PW91 run on cubic TiSiO4 [F-43m] finished: electron effective mass = 3.89 electron masses
TPSS run on LuPO4 [P6222] finished: electron effective mass = 0.47 electron masses
DFT (PBE) run on GeCO4 [C2] finished: electron effective mass = 0.63 electron masses
SCAN run on LaZrNO2 [I212121], on the lattice of LaTiNO2 finished: electron effective mass = 0.62 electron masses
DFT (PBEsol) run on monoclinic SnSi2GeO8 [C2] finished: electron effective mass = 0.58 electron masses
PBE+D3 run on monoclinic Mg2CdCaSe4 [Cm] finished: electron effective mass = 0.19 electron masses
r2SCAN meta-GGA run on trigonal K2BiAsSnS6 [P3], +3% biaxial strain in the (0001) plane finished: electron effective mass = 0.70 electron masses
DFT (PBEsol) run on LaYLu2O6 [Pm], +1% uniaxial strain along [100] finished: electron effective mass = 0.58 electron masses
DFT (PBEsol) run on orthorhombic ScPb2TaO6 [Pmm2], -1% biaxial strain in the (001) plane finished: electron effective mass = 0.32 electron masses
DFT-LDA run on In3TeSeS [Cm], at 1.5 GPa (remark: doubtful: the gap is so narrow that the bands may be inverted) finished: electron effective mass = 0.08 electron masses
vdW-DF run on monoclinic Li2MnO3, -1.5% biaxial strain in the (001) plane (remark: doubtful) finished: electron effective mass = 3.71 electron masses
BLYP run on SnPtS4, sheet, +1% uniaxial strain along a shortest lattice vector finished: electron effective mass = 0.59 electron masses